At the r2SCAN meta-GGA level, hole self-trapping in HP2-silicon disulfide (P21/c, no. 14) shows a trapping energy of 0.19 eV, a level above valence band of 0.87 eV and a distortion energy of 0.68 eV.
At the r2SCAN with HSE06 band edges level, aluminum incorporated on the hafnium sublattice (AlHf) in HfK2H6 (P-62m, no. 189) (in equilibrium with the phases into which the crystal would decompose) shows a formation energy with Fermi level in mid gap of 3.14 eV.